At the r²SCAN+rVV10 level, a surface Ge atom (bonded to 3 Ge, and to C and Al of the adsorbate; 0.4 Å below the adsorbate-free surface's top heavy atom) beside intact adsorbed AlMe3 on bare Ge(100), with buckled dimers (p(2×2)) (coverage 0.78 per nm²) (remark: at best metastable, as a reacted form is lower) shows a shortest bond length Ge-Ge of 2.48 Å, a longest bond length Ge-Ge of 2.60 Å, a bond length Ge-C (to the adsorbate) of 2.12 Å and a bond length Ge-Al (to the adsorbate) of 2.70 Å.